First-principles data

1. rhombohedral WSn3Cd3O12 [R3, No. 146], neutral O_i center, 38-atom cell: HSE06 calculated widest gap near the Fermi level 3.287 eV, calculated gap between filled and empty levels 3.287 eV
2. tetragonal GaPtBa(100) surface [P4/nmm, No. 129], 6.9 Å film: PBEsol surface energy 0.71 J/m²
3. orthorhombic In7P6As [Imm2, No. 44], Ge_In center (site 3 of 4), 1 in 14: r2SCAN (remark: doubtful) substitution energy 1.48 eV
4. CaCoSb2 [P4/nmm], (101) surface, 7.8 Å film: HSE06 density of states within about 0.2 eV of the Fermi level 0.255 states/eV per atom, spin polarisation near the Fermi level 55.52 %, largest spin moment on one atom 2.197 μB